DFT results

crystal, space group, case, method, remark, result, lab value
MgBi₄O₈, P1, -, GW (G₀W₀@r²SCAN), doubtful, calculated max. energy gap near E_F 1.707 eV, -
HfSn₃O₈, Cm, "neutral oxygen self-interstitial, 36-atom cell", GW (G₀W₀@HSE06), -, calculated max. energy gap near E_F 4.853 eV; calculated HOMO-LUMO gap 4.853 eV, -
B3 AlSb, -, -, r²SCAN0, -, calculated max. energy gap near E_F 2.527 eV; calculated HOMO-LUMO gap 2.527 eV, band gap 1.6 eV (300 K)
FePS, P21/c, "Ru substituting for Fe, 1 in 12", HSE, doubtful: the cell isn't fully relaxed, calculated max. energy gap near E_F 1.383 eV; calculated HOMO-LUMO gap 1.383 eV, "undoped FePS (arsenopyrite type, P21/c): band gap 0.25 eV (ceramic, thermal gap, from resistivity above 500 K, resistivity vs temperature)"
ReGe5N6O3, P1, close pair, HSE, -, calculated max. energy gap near E_F 1.665 eV; calculated HOMO-LUMO gap 1.665 eV; pairwise interaction energy ΔE_int (positive = repulsive) -0.968 eV, -
Ba3Ti2MnO9, P-3m1, -, vdW-DF2, -, calculated max. energy gap near E_F 1.142 eV; calculated HOMO-LUMO gap 1.142 eV, -
InGa7P5As3, Pm, "C substituting for P (site 1 of 5), 1 in 10", HSE, -, calculated max. energy gap near E_F 1.355 eV; calculated HOMO-LUMO gap 0.000 eV, -
rock-salt YN, Fm-3m, "Cl substituting for N, 1 in 16", HSE, -, calculated max. energy gap near E_F 0.991 eV; calculated HOMO-LUMO gap 0.000 eV, undoped YN (Fm-3m): band gap 1.5 eV
MgZn₆O₇, Cm, "substitutional aluminum impurity at the zinc site (site 3 of 6), 1 in 18", r²SCAN+D3(BJ), -, calculated max. energy gap near E_F 1.539 eV; calculated HOMO-LUMO gap 0.000 eV, -
SrB₂S₄, Cc, "substitutional chlorine impurity at the sulfur site (site 2 of 4), 1 in 24", HSE, -, calculated max. energy gap near E_F 2.369 eV; calculated HOMO-LUMO gap 1.046 eV; total spin moment per cell 1 μ_B; maximum atom-resolved spin moment 0.257 μ_B, -
ordered Mg₀.₅Zn₀.₅O, C222, "neutral oxygen vacancy (site 1 of 2), 24-atom cell", HSE, -, calculated max. energy gap near E_F 2.671 eV; calculated HOMO-LUMO gap 2.671 eV, Mg0.5Zn0.5O (alloy): band gap 4.5 eV (film)
Cs₃AuO, P6₃/mmc, "substitutional sulfur impurity at the oxygen site, 1 in 6", HSE, -, calculated max. energy gap near E_F 2.458 eV; calculated HOMO-LUMO gap 2.458 eV, -
Ga2Ti2O7, P21/c, "neutral Ga-on-Ti antisite, 44-atom cell", SOGGA11-X, -, calculated max. energy gap near E_F 3.779 eV; calculated HOMO-LUMO gap 3.258 eV; total spin moment per cell 1 μ_B; maximum atom-resolved spin moment 0.692 μ_B, -
BaAgI₃, C2/m, "neutral barium vacancy, 30-atom cell", GGA-PBEsol, -, calculated max. energy gap near E_F 2.522 eV; calculated HOMO-LUMO gap 0.000 eV, -
FeVO₄, I4̄m2, "neutral antisite vanadium on the iron sublattice, 24-atom cell", HSEsol, -, calculated max. energy gap near E_F 1.808 eV; calculated HOMO-LUMO gap 0.458 eV; total spin moment per cell 5 μ_B; maximum atom-resolved spin moment 3.939 μ_B, undoped FeVO4 (P-1): optical gap 2.1 eV
ordered In₀.₆₂₅Ga₀.₃₇₅P, Cm, -, HSE, -, calculated max. energy gap near E_F 1.449 eV; calculated HOMO-LUMO gap 1.449 eV, -